Computed values

| compound | system | theory | remark | quadrupole coupling C_Q of ¹⁷O [MHz] | field-gradient asymmetry η |
|---|---|---|---|---|---|
| amorphous In-Zn-O with In:Zn = 1:5 | O atom (of a hydroxyl; neighbours Zn at 2.07 Å (which has 4 O), Zn at 2.10 Å (4 O), In at 2.20 Å (5 O); H at 0.982 Å; 0.98 Å from the defect) at interstitial H (charge -1; as a hydroxyl; nearest metals Zn at 2.3 Å, Zn at 2.3 Å, Zn at 2.6 Å, In at 2.6 Å and In at 2.6 Å) | HSE06 on r²SCAN geometries | such values missed their lab check; a learned potential made the glass; metals trap two of the electrons, and in HSE06 such forms are almost never as stable as charge +1 | -5.33 | 0.29 |